{"compound": "Mo2RhPt", "space_group": "Pmmm", "method": "PET-OMat-S (machine-learned potential)", "remark": "without LO-TO splitting", "highest zone-center phonon frequency [cm⁻¹]": 212}
{"compound": "Cd2HgS2Te", "space_group": "No. 44", "system": "+3% equibiaxial strain in (010), other strain components zero", "method": "PET-OMat-S (machine-learned potential)", "remark": "without LO-TO splitting", "highest zone-center phonon frequency [cm⁻¹]": 232}